Simulation summary

(101) surface of low cristobalite (SiO<sub>2</sub>) carrying 2.4 Me3SiO and 2.4 OH groups per nm², band of the antisymmetric deformation of CH3 bonded to Si (4 modes per cell) at the reacting site before the step O-H* + SiMe3(NMe2) → O-SiMe3* + HNMe2, 1.6 nm² cell
functional: rev-vdW-DF2
remark: such values missed their lab check in r2SCAN+rVV10; one of several forms of this termination
intensity-weighted mean harmonic frequency: 1409 cm-1